DFT results

Crystal, Theory, Remark, Result
gas-phase oxidative addition Mo(CH2CHCH2)Cp(CO) + NH3 → MoH(CH2CHCH2)(NH2)Cp(CO), ωB97X-D3(BJ), -, reaction entropy at 298 K and 1 bar -158.1 J/(mol K); zero-point contribution to the reaction enthalpy 3.4 kJ/mol
"dissociative attachment of a free electron to SbOBr2 (gas phase, products SbBr2⁻ and O)", B2GP-PLYP-D3(BJ)//ωB97X-D3(BJ), not checked against measurements; a ground state's spin is unsure, thermochemical threshold energy at 0 K 0.84 eV